Simulation summary

Q: What does PBEsol give for Au1 O2 Sc1 (10-10) (P6_3/mmc) (film 8.4 angstroms in thickness)?
A: The surface formation energy is 0.81 J/m2.

Q: What does PBE give for Ge2 Ni1 Pd1 (010) (Pmc2_1) (film 5.9 angstroms in thickness) (remark: doubtful: it includes the strain energy of another functional's geometry)?
A: The surface formation energy is 1.34 J/m2.

Q: What does PBE+D3(BJ) give for Cd1 Hg4 Se1 Te4 (11-20) (R3m) (film 4.6 angstroms in thickness)?
A: The E_vac − E_VBM is 5.07 eV.

Q: What does HSE06 give for Cd2 Mg1 O6 Zn3 (Cm) (remark: doubtful: it includes the strain energy of another functional's geometry)?
A: The enthalpy of mixing ΔH_mix from the Cm end members MgZn5O6 and MgCd5O6 is 11.68 meV per atom.

Task: estimate the HSE06 result for the (100) surface of ZrTiO4 (zirconium titanate) (Pmn2_1) (film 3.9 angstroms in thickness).
Answer: electron affinity (EA) 2.77 eV

Q: What does r2SCAN give for C1 Ge1 Si2 (11-20) (P3m1) (film 6.8 angstroms in thickness)?
A: The surface formation energy is 0.44 J/m2.

Task: estimate the r2SCAN result for Cd1 Hg1 Se1 Te1 (Pmm2).
Answer: unit-cell edge length a 4.515 angstrom, unit-cell parameter b 4.518 angstrom and lattice parameter c 6.330 angstrom

Q: What does PBEsol give for As2 Co1 K1 Mn1 (100) (I-4m2) (film 5.7 angstroms in thickness)?
A: The vacuum work function is 3.34 eV.